r²SCAN+rVV10 predicts that CaBa2Br6 in R-3m (remark: doubtful) has a m$_{h}$* (harmonic average over directions) of 2.308 mₑ.
rMS-RPBEl gives trigonal MnBiSbO$_{6}$ in No. 149 a cell volume per atom of 13.2 Å3/atom.
BEEF-vdW predicts that rhombohedral ZnLaLuSiO$_{6}$ in No. 146 has an E$_{f}$ of -2.84 eV/atom.
GGA-PBEsol predicts that monoclinic CaSbO$_{2}$Cl in No. 11 has an aggregate shear-wave velocity V$_{S}$ of 2.330 km/s and a Debye temperature from elastic constants of 292.2 K.